[HSE06 on r2SCAN geometries] amorphous InGaZnO4 cooled from the melt at 3 K/ps, H atom (neighbours In at 1.83 Å (which has 3 O), In at 1.97 Å (5 O); nearest O at 2.67 and 2.69 Å) at an O vacancy holding one H (charge +1; as H on metal; the missing O was bonded to 2 In and 1 Zn; nearest metals Zn at 2.1 Å, In at 2.1 Å, In at 2.1 Å, Ga at 3.0 Å and Zn at 3.5 Å) (remark: such values missed their lab check, which had only other elements; a learned potential made the glass): ²H quadrupole coupling constant C_Q = 0.062 MHz, asymmetry parameter of the nuclear quadrupole interaction = 0.23